Simulation summary

At the r2SCAN level, NbRhGa (space group P6$_3$/mmc, No. 194) shows a wavelength of the reflectance dip of 630 nm and a reflectivity at the dip wavelength of 58 %.